DFT results

r²SCAN run on Sr₂AuP (#166) finished: hole effective mass (harmonic mean over directions) = 0.722 mₑ, relative total energy (Fm3̄m phase taken as zero) = 0.00 meV per atom
PBEsol run on Sc₂SnO₅ (#36) finished: hole effective mass (harmonic mean over directions) = 5.943 mₑ
PBEsol run on LuAlCO (#186) finished: hole effective mass (harmonic mean over directions) = 0.574 mₑ, arithmetic mean of the Voigt and Reuss shear moduli = 113.1 GPa, VRH-averaged elastic modulus E = 277.9 GPa, C11 = 323.1 GPa, C12 = 77.88 GPa
PBEsol run on CdZn3Se2STe (Cm) (remark: doubtful: the gap is so narrow that the bands may be inverted) finished: hole effective mass (harmonic mean over directions) = 0.186 mₑ
r²SCAN run on Mg₂BiSbO₆ (#148) finished: hole effective mass (harmonic mean over directions) = 2.240 mₑ
PBEsol run on ScIn₂YN₄ (#12) (remark: doubtful) finished: hole effective mass (harmonic mean over directions) = 0.600 mₑ
r²SCAN run on Al₄GaPAs₄ (#160) finished: hole effective mass (harmonic mean over directions) = 0.247 mₑ, arithmetic mean of the Voigt and Reuss shear moduli = 46.88 GPa, VRH-averaged elastic modulus E = 117.2 GPa, C11 = 149.4 GPa, C12 = 47.17 GPa
r²SCAN run on NaCaP (#129) finished: hole effective mass (harmonic mean over directions) = 3.300 mₑ
SCAN+rVV10 run on GaNbO₄ (#119) finished: hole effective mass (harmonic mean over directions) = 1.267 mₑ
PBEsol run on BeHgGe₂P₄ (#82) finished: hole effective mass (harmonic mean over directions) = 0.191 mₑ
PBEsol run on CsCaCuSe₂ (#67) (remark: doubtful) finished: hole effective mass (harmonic mean over directions) = 1.729 mₑ
LDA run on RbAg₂YCl₆ (#148) (remark: doubtful) finished: hole effective mass (harmonic mean over directions) = 2.677 mₑ
PBEsol run on KICl₂ (#194) finished: hole effective mass (harmonic mean over directions) = 1.863 mₑ, C11 = 11.04 GPa, C12 = 6.96 GPa, C13 = 9.96 GPa, C33 = 23.99 GPa
N12 run on CdSc₂S₄ (#111) finished: hole effective mass (harmonic mean over directions) = 1.603 mₑ, arithmetic mean of the Voigt and Reuss shear moduli = 11.70 GPa, VRH-averaged elastic modulus E = 30.94 GPa, C11 = 40.10 GPa, C12 = 27.66 GPa
r²SCAN run on Pb₃SnSe₂S₂ (#12) (remark: doubtful) finished: hole effective mass (harmonic mean over directions) = 0.110 mₑ
PBEsol run on AlB4N5 (R3m) finished: hole effective mass (harmonic mean over directions) = 0.977 mₑ, arithmetic mean of the Voigt and Reuss shear moduli = 242.0 GPa, VRH-averaged elastic modulus E = 581.0 GPa, C11 = 694.4 GPa, C12 = 140.8 GPa
PBEsol run on Hg3Zn5S7Se (P3m1) finished: hole effective mass (harmonic mean over directions) = 0.230 mₑ, arithmetic mean of the Voigt and Reuss shear moduli = 24.16 GPa, VRH-averaged elastic modulus E = 64.77 GPa, C11 = 96.24 GPa, C12 = 51.06 GPa
r²SCAN run on YMoN₃ (#63) (remark: doubtful) finished: hole effective mass (harmonic mean over directions) = 0.757 mₑ
optB88-vdW run on Sr2LaSbO6 (C2/m) finished: hole effective mass (harmonic mean over directions) = 1.902 mₑ
LAK run on Pb₃Bi₂Se₆ (#166) finished: hole effective mass (harmonic mean over directions) = 0.323 mₑ
r²SCAN run on SrPbN₂ (#122) finished: hole effective mass (harmonic mean over directions) = 0.565 mₑ
LDA run on Ag3LiS2 (R-3m) finished: hole effective mass (harmonic mean over directions) = 1.302 mₑ
PBEsol run on CsRbIn₂I₆ (#8) (remark: doubtful) finished: hole effective mass (harmonic mean over directions) = 1.286 mₑ
SCAN+rVV10 run on Nb3VO10 (Pm) (remark: doubtful) finished: hole effective mass (harmonic mean over directions) = 2.324 mₑ